First-principles data

1. near-interface V_O–F defect in the m-HfO2(001)/a-SiO2 stack, defect depth 0.2 Å from interface 1, host m-HfO2: HSE06 (remark: one site in one model; the defect moves or rebonds away from this site; includes a wider rearrangement of the stack; its depth differs with its charge; not checked against measurements) binding energy (positive if bound) relative to interstitial F 4.7 Å into the amorphous SiO2 (Fermi level at the VBM of monoclinic HfO2) 1.29 eV, binding energy (positive if bound) relative to interstitial F 4.7 Å into the amorphous SiO2 (Fermi level at mid-gap of monoclinic HfO2) 1.29 eV, binding energy (positive if bound) relative to interstitial F 4.7 Å into the amorphous SiO2 (Fermi level at the CBM of monoclinic HfO2) 1.10 eV